crystal, space group, case, theory, remark, result
HfZrSeO5, #6, uniaxial [010] strain of -1%, rev-vdW-DF2, doubtful, hole mass (harmonic mean over directions) 0.552 m_e
B2S2O9, #5, -, DFT (LDA), doubtful, hole mass (harmonic mean over directions) 3.140 m_e
Pb3Cd2S5, I4/mmm, -, DFT-PBEsol, -, hole mass (harmonic mean over directions) 0.215 m_e
NiCdF6, #148, "+2% strain along [0001], no Poisson relaxation", DFT-PBEsol, doubtful, hole mass (harmonic mean over directions) 4.274 m_e
CrGaB2O6, #148, uniaxial [0001] strain of +1.5%, DFT-PBEsol, doubtful, hole mass (harmonic mean over directions) 4.039 m_e
Mg2VO3, #71, uniaxial [010] strain of +2%, DFT-PBEsol, -, "hole mass (harmonic mean over directions) 2.035 m_e; largest spin moment on one atom 2.311 μB; energy relative to the unstrained cell 3.310 meV/atom; uniaxial stress, positive in tension 5.756 GPa"
HfTi2Pt4Sb4, #40, -, DFT-PBEsol, doubtful: it relaxed to a cell whose proportions differ from the given one's by over 8%, hole mass (harmonic mean over directions) 0.488 m_e; energy relative to the I-42m order -2.877 meV/atom
C14H14Cl2HgN2O, #2, -, r2SCAN+D3(BJ), doubtful, hole mass (harmonic mean over directions) 2.947 m_e
Ba2OTe, #129, "-3% (001) biaxial strain, out-of-plane dimension fixed", DFT-PBEsol, -, "hole mass (harmonic mean over directions) 0.420 m_e; median energy of the optical transitions 5.317 eV; energy relative to the unstrained cell 21.26 meV/atom; mean in-plane stress, positive in tension -3.804 GPa"
RbAlSe2O8, #164, -, PBEsol+D3, doubtful, hole mass (harmonic mean over directions) 2.284 m_e
Y3Ta2N5O2, #139, P = 10 GPa, DFT-r2SCAN, doubtful, hole mass (harmonic mean over directions) 0.243 m_e
hexagonal perovskite barium nickel trioxide, -, -, SCAN, -, hole mass (harmonic mean over directions) 2.022 m_e
ScHI2, #160, under +1.5% shear between [1-100] and [0001], optB88-vdW, -, hole mass (harmonic mean over directions) 0.940 m_e
C14H12F4At2N2, P21/c, -, DFT (LDA), doubtful, hole mass (harmonic mean over directions) 3.003 m_e
C4H4I2HgN2, #15, -, r2SCAN+D3(BJ), doubtful, hole mass (harmonic mean over directions) 0.878 m_e
CaAg2S2, #164, P = 20 GPa, DFT-PBEsol, -, hole mass (harmonic mean over directions) 0.390 m_e; median energy of the optical transitions 5.146 eV
Cu2ZrTe3, #44, -, DFT-PBEsol, doubtful: the gap is so narrow that the bands may be inverted, hole mass (harmonic mean over directions) 0.402 m_e
InGa4N5, #8, P = 1.5 GPa, r2SCAN+rVV10, -, hole mass (harmonic mean over directions) 0.356 m_e
alpha-mercury(II) sulfide, -, under +3% shear between [1-100] and [11-20], vdW-DF, -, hole mass (harmonic mean over directions) 1.032 m_e; energy relative to the unstrained cell 1.117 meV/atom; shear stress 0.495 GPa
GeClF3, Cmc21, at 3 GPa, HSE06+D3, doubtful, hole mass (harmonic mean over directions) 3.483 m_e
AgNCO, #160, constrained to the NaNCO lattice, DFT (LDA), -, hole mass (harmonic mean over directions) 1.029 m_e
CdMnTe2, #8, "biaxial ε_∥ = +1%, (001) plane", DFT-r2SCAN, -, "hole mass (harmonic mean over directions) 0.375 m_e; largest spin moment on one atom 4.391 μB; energy relative to the unstrained cell 1.369 meV/atom; mean in-plane stress, positive in tension 0.630 GPa"
CaSi2O5, #15, constrained to the CaGe2O5 lattice, DFT-r2SCAN, doubtful, hole mass (harmonic mean over directions) 2.604 m_e
GaAlP2, #8, -, LAK, -, hole mass (harmonic mean over directions) 0.398 m_e